First-principles data

Task: estimate the r²SCAN result for an O atom (neighbours Ga at 1.83 Å (which has 4 O), Ga at 1.87 Å (3 O), Zn at 1.90 Å (4 O); 3.48 Å from the defect) at an O vacancy (charge 0; the missing O was bonded to 3 In and 1 Ga; nearest metals In at 1.5 Å, Ga at 1.8 Å, In at 2.6 Å, In at 2.7 Å and Ga at 3.2 Å) in low-density non-crystalline InGaZnO$_4$ (mass density 5.53 g/cm³) (remark: such values missed their lab check; a learned potential made the glass; includes a lasting rearrangement of the glass).
Answer: quadrupole coupling C_Q of ¹⁷O 5.61 MHz and field-gradient asymmetry η 0.55